Within r²SCAN+rVV10 with HSE06 band edges, a silver interstitial defect in ordered AlSb0.75As0.25 [#215] (an ordered alloy, in the growth that favours it most, with chemical potentials relative to the elements of 0 eV for Ag) (remark: a lower state may be missing; the defect may not keep this charge in a larger cell; not checked against measurements) is found to have a formation energy with Fermi level at valence band top (charge +2) of 1.08 eV. Within DD-r²SCAN, Sn on Ga's site next to a vacancy of As in zinc-blende GaAs [F-43m] (net spin 0 μB at charge 0 and 1 μB at charge -1) (remark: the same atoms are lower as another defect; such values missed their lab check) is found to have a relaxation energy (charge 0, from the geometry of charge -1) of 0.30 eV, a Huang Rhys factor (charge 0, from the geometry of charge -1) of 26, an effective phonon energy (charge 0, along the 0/-1 configuration coordinate) of 11 meV, a relaxation energy (charge -1, from the geometry of charge 0) of 0.49 eV, a Huang Rhys factor (charge -1, from the geometry of charge 0) of 39 and an effective phonon energy (charge -1, along the 0/-1 configuration coordinate) of 12 meV. Within ωB97M-V with measured sublimation enthalpies and rev-vdW-DF2's formation energy of the solid, the reaction Ti(N(CH3)2)3Cp(g) + 13 AlH(CH3)2(g) → Al3Ti(s) + Al(CH3)2Cp(g) + 9 Al(CH3)3(g) + 3 HCN(g) + 19/2 H2(g) (remark: this method missed its lab check) is found to have a reaction enthalpy at 298 K of -1.24 eV. V_O near the SiO2/relaxed Si0.5Ge0.5(001) interface (0.1 Å into the Si0.5Ge0.5 from interface 1, total charge 0, reaction: Si-Si + H2 → Si-H + H-Si) was studied in HSE06 + transition-state theory with a kT/h prefactor (remark: one path at one site in one model; not checked against measurements), where its log10 of the zero-point-corrected reverse rate per second (at 125 °C) equals -8.2 and its log10 of the zero-point-corrected reverse rate per second (at 400 °C) equals 0.7. A complex of chlorine replacing oxygen and tantalum replacing zirconium in monoclinic ZrO2 [#14] (charge +1, spin 1/2, on the O site with 3 Zr at a mean 2.09 Å, about C1 symmetry, nucleus: O with 1 Ta at 2.03 Å and 3 Zr at 2.17 to 2.30 Å, 2.03 Å from the atom with the most spin) was studied in PBEsol on HSE06 geometries, where its isotropic ¹⁷O hyperfine coupling a equals 0.84 MHz, its axial ¹⁷O hyperfine coupling b (A∥ = a + 2b) equals -8.12 MHz, its quadrupole coupling eQVzz/h of ¹⁷O equals -0.97 MHz and its net spin on the atom (in its Voronoi cell) equals 0.069 electrons. An O atom (bonded to 3 Ga; 2.53 Å from the defect) at interstitial H (charge -1; as a hydroxyl; nearest metals Ga at 2.4 Å, Ga at 2.5 Å, Ga at 2.7 Å, Ga at 2.7 Å and Ga at 2.8 Å) in Ga2O3 with an amorphous structure was studied in HSE06 on r²SCAN geometries (remark: such values missed their lab check; a learned potential made the glass; metals trap two of the electrons), where its quadrupole coupling C_Q of ¹⁷O equals 5.62 MHz. Within RPBE//rev-vdW-DF2, the reaction Al(CH3)2Cl2* + Cu* → Al(CH3)Cl2* + Cu(CH3)* on Al/Cu-terminated η2-CuAl(001) (axes b < c < a) (remark: the saddle is only one stage's, and another may be higher; DFT didn't follow the whole path) is found to have an activation barrier from the separately adsorbed reactants of 0.73 eV. A Zn atom (bonded to 4 O; 3.36 Å from the defect) at an O vacancy with one H 4.0 Å away (charge -1; as H on metal; the missing O was bonded to 2 In and 1 Ga; the metals nearest to the vacant site are Zn at 1.7 Å, In at 2.0 Å, In at 2.5 Å, Zn at 3.0 Å and Ga at 3.5 Å) in amorphous InGaZnO4 quenched at 270 K/ps was studied in HSE06 on r²SCAN geometries (remark: such values missed their lab check; a learned potential made the glass; it may ionize in a larger cell; metals trap two of the electrons, and in HSE06 such forms are almost never as stable as charge +1), where its quadrupole coupling C_Q of ⁶⁷Zn equals 24.9 MHz. interstitial oxygen near the interfaces of SiO2 with the two polar faces of 4H-SiC (model 3) (4.6 Å into the 4H-SiC from interface 1, the Si face, (0001), of 4H-SiC against SiO2, bonded to 1 C + 1 Si at charge 0, bonded to 3 Si at charge -2) was studied in DFT-HSE06 (remark: one site in one model), where its net spin moment (charge state -2) equals 0.00 μB, its length of the O atom's shortest bond, to Si (charge state -2) equals 1.717 Å and its intrinsic atomic orbital (IAO) charge of the O atom (charge state -2) equals -0.97 e. Within DFT-r2SCAN, Mn at the Ta-terminated Cu(111)/B1-TaN(111) coincidence interface (one solute atom per 0.72 nm², matched at 13:9 surface cells, rotated by 13.9°, TaN strained by -2.3% and -2.3%) (remark: not checked against measurements; an idealized interface, with no sites tried inside the TaN; the partner has distorted) is found to have a segregation energy from a substitutional site in bulk Cu (negative if bound) (most stable site) of -0.09 eV. The reaction La-O + CH3OH → La-OCH3 + H-O of one molecule with one La-O bond in amorphous La2O3 (at one 2.36 Å bond picked for a low transition state, with the attacked La bonded to 6 O, and the leaving O to 4 La at angles of 98°, 102° and 103° to the bond) was studied in PBE0-D3(BJ) on r²SCAN+rVV10 geometries (remark: the same calculation in r2SCAN+rVV10 missed its lab check on reaction energies; a learned potential made the glass; other bonds change too; the search is unsure in glasses with a metal; the molecule falls apart with no barrier; the attacked bond doesn't fully break), where its reaction energy (from the free gas and the empty glass, negative if favourable) equals -1.05 eV. An In atom (bonded to 6 O at 2.15 to 2.34 Å) in a-In-Ga-O (cation ratio In:Ga = 1:1) (defect-free, quenched sample 6) was studied in HSE06 on r²SCAN geometries (remark: such values missed their lab check, which had only other elements; a learned potential made the glass; the sign means little, as η is near 1), where its quadrupole coupling C_Q of ¹¹⁵In equals 165 MHz. Within RPBE//r²SCAN+rVV10, the ligand transfer F* + TiCl4 → Cl* + TiFCl3, which hands Cl to a top La atom (originally bonded to 9 F; already with 1 Cl in place of as many F) on (0001) LaF3 (1.33 nm² cell) (remark: r2SCAN+rVV10 missed its lab check on barriers; a lower path may exist; other bonds change too) is found to have an activation barrier (from the adsorbed state) of 0.58 eV, a transition-state energy (relative to the separated reactants) of 0.77 eV, a reverse barrier (from the adsorbed products) of 0.63 eV and an overall barrier (largest rise from any state to a later one, desorption included) of 0.77 eV. An O atom (bonded to 3 In and 1 Zn at 2.04 to 2.24 Å) in a-In-Zn-O (cation ratio In:Zn = 5:1) (defect-free, quenched sample 5) was studied in DFT-r2SCAN (remark: such values missed their lab check; a learned potential made the glass), where its quadrupole coupling C_Q of ¹⁷O equals 3.22 MHz and its field-gradient asymmetry η equals 0.56. aluminum-doped ZrO2, antipolar orthorhombic phase (Pbca), 12.5% of cation sites doped, 3.12% of oxygen sites vacant as compensation (clamped to the polar phase's (111) plane at -2% biaxial strain, in its own lowest orientation, one quasi-random Zr28Al4O62 cell) was studied in r²SCAN+rVV10, where its effective coordination number of Al equals 5.1, its mean bond length of Al equals 1.900 Å, its effective coordination number of Zr equals 6.6, its mean bond length of Zr equals 2.127 Å, its effective coordination number of O equals 3.2 and its mean bond length of O equals 2.090 Å. Within DFT-HSE06, a complex of zirconium replacing silicon and an oxygen interstitial in alpha-quartz SiO2 [#154] (net spin 1 μB at charge +1 and 0 μB at charge 0) (remark: it has rearranged away from the named sites; one vibration describes it poorly; such values missed their lab check) is found to have a Huang Rhys factor (charge +1, from the geometry of charge 0) of 64, an effective phonon energy (charge +1, along the +1/0 configuration coordinate) of 24 meV, a Huang Rhys factor (charge 0, from the geometry of charge +1) of 100, an effective phonon energy (charge 0, along the +1/0 configuration coordinate) of 26 meV and an emission width at 0 K (electron capture at charge +1) of 0.51 eV. Within DFT-HSE06, a substitutional rhodium atom in C [#227] (charge 0, spin 1/2, about C3v symmetry, nucleus: C with 4 C at 1.48 to 1.55 Å, 4.34 Å from the atom with the most spin, mean of 3 alike) is found to have an isotropic ¹³C hyperfine coupling a of 11.1 MHz, an axial ¹³C hyperfine coupling b (A∥ = a + 2b) of 1.57 MHz, a net spin on the atom (in its Voronoi cell) of 0.017 electrons, a net s spin on the atom (in its PAW sphere) of 0.002 electrons and a net p spin on the atom (in its PAW sphere) of 0.005 electrons. Ni on Si's site in 4H-SiC [P63mc] (4H polytype, hexagonal (h) Si site, charge -2, 2 unpaired electrons, no free-carrier scattering, 1e20 defects/cm³, averaged over directions) was studied in HSE06 (partly with r²SCAN force constants) + T-matrix and Boltzmann transport (remark: the same calculation in r2SCAN missed its lab check on dopants that give free carriers; the defect's scattering is probably a little low; leaves out scattering by the defect's spin or reorientation; from a small supercell, whose images affect the defect strongly), where its lattice thermal conductivity at 300 K (free paths limited by boundaries to 20 nm) equals 24.7 W/(m K), its lattice thermal conductivity at 300 K (free paths limited by boundaries to 100 nm) equals 50.2 W/(m K) and its lattice thermal conductivity at 300 K (free paths limited by boundaries to 1000 nm) equals 83.9 W/(m K). one H2O molecule on free-standing monolayer h-BN with a six-atom hole (one ring) whose 6 rim atoms each carry one H (at the transition state for passing through) was studied in r²SCAN+rVV10, where its widening of the opening (mean in-plane move of the nearest atoms away from the guest) equals 0.09 Å. Within r²SCAN-D4//ωB97X-D3(BJ), the gas-phase dissociative electron attachment e⁻ + AsMe2(SiMe3) → AsMe2 + SiMe3⁻ (remark: not checked against measurements) is found to have a thermochemical threshold energy at 0 K of 1.96 eV. AlHCl2 adsorbed on the Al-terminated Ni2Al3(10-11) surface was studied in rev-vdW-DF2 (remark: this method missed its lab check), where its adsorption energy (negative if bound) equals -2.39 eV and its formation energy (against Al(s), HCl(g) and H2(g)) equals -4.06 eV. an O vacancy in amorphous In2O3 (in cells of 150 atoms) (mean over sites, Fermi level at the conduction band minimum, against ½O2) was studied in DD-PBE0 (remark: a learned potential made the glass; not checked against measurements; some of its traps are shallow in r2SCAN, and may ionise in a larger cell), where its formation energy (charge 0) equals 3.13 eV. Within PBEsol ΔSCF on HSE06 geometries, an O atom (bonded to 4 Hf at 2.06 to 2.26 Å; 2.6 Å from the defect's centre; 2.4 Å into the monoclinic HfO2 from the interface) at an O vacancy (charge -2; 3.5 Å into the monoclinic HfO2 from the interface) in a stack of m-HfO2(001) on a-SiO2 (remark: atoms' shifts narrowly missed their lab check; one small model of the interface) is found to have a core-level O 1s binding-energy shift (relative to the mean line inside the monoclinic HfO2 without the defect) of 0.21 eV, an initial-state part of the O 1s shift (relative to the mean line inside the monoclinic HfO2 without the defect) of 0.25 eV and a final-state (screening) part of the O 1s shift (relative to the mean line inside the monoclinic HfO2 without the defect) of -0.04 eV. [Cr(C6H6O7)(H2O)4]⁺ dissolved in water (octahedral, quartet, ligand bound by 1 alcohol O and 1 carboxyl O, protonated at carboxyl O ×2; ligand, in any protonation state: citrate) was studied in B3LYP-D4/C-PCM with 12 explicit outer waters, where its mean bond length from Cr to the ligand's alcohol O equals 1.901 Å, its mean bond length from Cr to the ligand's carboxyl O equals 1.964 Å, its mean bond length from Cr to water equals 2.026 Å, its number of hydrogen bonds donated to the outer waters equals 8 and its number of hydrogen bonds accepted from the outer waters equals 4. Within r²SCAN+rVV10, Fe_5/TiO2(110) (rutile, clean surface) (unreacted with the surface) (remark: this method missed its lab check; depends on the slab's thickness) is found to have an energy of the heaped or upright form less the flat-lying form of -0.53 eV. the formation of MoO(CH2CHCHCH2)2 and N2 from Mo(CH2CHCHCH2)2 and N2O by gas-phase O-atom transfer was studied in r²SCAN-D4//ωB97X-D3(BJ) (remark: the same calculation in ωB97M-V missed its lab check on transition metals' reaction enthalpies), where its reaction enthalpy at 298 K equals -389.0 kJ/mol. Within PBEsol on HSE06 geometries, a complex of tin replacing hafnium and tungsten replacing hafnium in monoclinic HfO2 [#14] (charge -2, spin 1, about C1 symmetry, nucleus: O with 1 W at 1.99 Å, 1 Hf at 2.04 Å and 1 Sn at 2.28 Å, 1.99 Å from the atom with the most spin) is found to have an isotropic ¹⁷O hyperfine coupling a of 0.92 MHz, an axial ¹⁷O hyperfine coupling b (A∥ = a + 2b) of -2.50 MHz and a net spin on the atom (in its Voronoi cell) of 0.070 electrons. the prereaction complex for gas-phase formation of Mo(OH)3Cl and HCl from Mo(OH)2Cl2 and H2O by protonolysis (triplet) was studied in r²SCAN-D4//ωB97X-D3(BJ) (remark: not checked against measurements), where its enthalpy at 298 K relative to the separated reactants equals -91.0 kJ/mol. Within rev-vdW-DF2, the reaction Al(CH3CH(CH2)CH3)(acac)* → Al(CH3CH(CH2)CH3)* + acac* on Al/Cu-terminated θ-CuAl2(101) (acac: acetylacetonate) (remark: this method missed its lab check) is found to have an activation barrier from the adsorbed reactant of 1.34 eV. Within r²SCAN on HSE06 geometries, a substitutional gold atom in diamond-cubic Ge (at the measured lattice, charge -2, spin 1/2, about Cs symmetry, nucleus: Ge with 4 Ge at 2.45 to 2.46 Å, 2.45 Å from the atom with the most spin, mean of 2 alike) (remark: sensitive to the k-mesh) is found to have a net spin on the atom (in its Voronoi cell) of 0.028 electrons. Within vdW-DF2, SiH3(NMe2) adsorbed on bare WC(0001), ending in W (coverage 1.14 per nm², intact) is found to have a shortest bond from adsorbate Si to surface W of 2.60 Å. Within r²SCAN molecular dynamics, the recoil ejection of F from the surface of clean Mo(100) + 1.3 F/nm² (kick along the outward normal to the F atom, which has 2 F-Mo bonds to the surface and is outermost, 0.79 nm² cell at 0 K) (remark: this method missed its lab check on differences between elements' cohesive energies; the fragment may still share charge with the slab where its flight was stopped) is found to have a threshold recoil energy of 5.62 eV and a ratio of the threshold recoil energy to the frozen-atom removal energy of 1.02.